{"compound": "Ga7AlAs8", "space_group": "Pm", "system": "Ge substituting for As (site 1 of 6), 1 in 16", "method": "LDA", "remark": "doubtful: it includes the strain energy of another functional's geometry", "substitutional energy [eV]": 1.15}
{"compound": "Ta2TiC3", "space_group": "Immm", "system": "(001) surface, 4.7 Å film", "method": "LDA", "mean density of states in a window of roughly ±0.2 eV centred on EF [states/eV per atom]": 0.709}